| crystal | symmetry | theory | remark | E_f [eV atom⁻¹] |
|---|---|---|---|---|
| SrMgAu2Sn2 | P-3m1 | r2SCAN+SOC | - | -0.6 |
| Ta2V3Co | R-3m | DFT (PBEsol) | - | -0.2 |
| TlLiMg3O4 | Cm | r2SCAN meta-GGA | - | -2.3 |
| Zr3Te4Se2 | Cm | r2SCAN meta-GGA | doubtful: it includes the strain energy of another functional's geometry | -1.2 |